DFT results

Compound  System  Functional  Remark  Forward reaction barrier from the adsorbed state [eV]  Transition state energy with respect to the isolated reactants [eV]  Ea,rev (from adsorbed products) [eV]
α-cristobalite SiO2(101) with 4.9 single silanols per nm²  reaction O-Sb(OEt)2* + Te(SiMe3)2 → O-Sb(OEt)(Te(SiMe3))* + SiMe3(OEt) (ligand swap with a co-reactant; following O-H* + Sb(OEt)3 → O-Sb(OEt)2* + EtOH; the grafted Sb is bonded to one O of the surface), 1.63 nm² cell  RPBE//r²SCAN+rVV10  not checked against measurements  1.27  1.68  0.87